formula & system & functional & remark & ¹⁷O quadrupolar coupling constant C_Q [MHz] \\
\hline
amorphous InGaZnO$_4$ with a low mass density of 5.24 g cm⁻³ & O atom (bonded to 2 In, 1 Ga and 1 Zn; 2.97 Å from the defect) at an O vacancy holding two H (charge +2; as one H on metal and a hydroxyl; the missing O was bonded to 2 In and 1 Ga; nearest metals Ga at 1.8 Å, In at 2.3 Å, In at 2.4 Å, Ga at 3.2 Å and In at 3.4 Å) & LAK on r2SCAN geometries & such values missed their lab check; a learned potential made the glass & -3.68 \\
amorphous mixed oxide of indium, gallium and zinc in the atomic proportions 2:1:1 & O atom (bonded to 1 In and 2 Zn; to 1 In and 3 Zn without the defect; 3.56 Å from the defect) at an O vacancy (charge +2; the missing O was bonded to 2 In and 1 Ga; nearest metals In at 2.2 Å, Ga at 2.9 Å, Zn at 3.2 Å, In at 3.4 Å and Ga at 3.8 Å) & HSE06 on r2SCAN geometries & such values missed their lab check; a learned potential made the glass & -3.71 \\
amorphous mixed oxide of indium, gallium and zinc in the atomic proportions 5:1:3 & O atom (bonded to 3 In and 1 Zn; 2.56 Å from the defect) at an O vacancy (charge +2; the missing O was bonded to 3 In and 1 Ga; nearest metals In at 2.3 Å, In at 2.3 Å, Ga at 2.5 Å, In at 2.6 Å and In at 3.4 Å) & HSE06 on r2SCAN geometries & such values missed their lab check; a learned potential made the glass & 3.89 \\
amorphous ternary oxide containing indium and gallium in a mole ratio of 3 to 1 & O atom (bonded to 4 In; 3.80 Å from the defect) at an O vacancy (charge +2; the missing O was bonded to 4 In; nearest metals In at 2.4 Å, In at 2.5 Å, In at 2.6 Å, In at 3.1 Å and In at 3.2 Å) & HSE06 on r2SCAN geometries & such values missed their lab check; a learned potential made the glass; includes a lasting rearrangement of the glass & -1.79 \\